Simulation summary

compound, space group, case, method, remark, result
tetragonal MgLaPt, "P4/nmm, tetragonal", "Ir dopant on a Pt site, 1 in 8", SCAN, doubtful: it includes the strain energy of another functional's geometry, substitutional energy 1.0 eV
monoclinic HgSn₃SbAs, "P2₁/m, monoclinic", -, PBEsol, -, "near-Fermi-level density of states (DOS, window half-width ≈ 0.4 eV) 0.466 states/eV per atom"
SbGaS2Te, Cc, "(010) surface, 18.6 Å film", N12, -, calculated smallest valence-to-conduction band gap at the same k-point 1.131 eV
trigonal ordered Cs₀.₅Na₀.₅CdSb, "P3̄m1, trigonal", "As dopant on a Sb site, 1 in 8", HSEsol, -, "near-Fermi-level density of states (DOS, window half-width ≈ 0.4 eV) 0.024 states/eV per atom"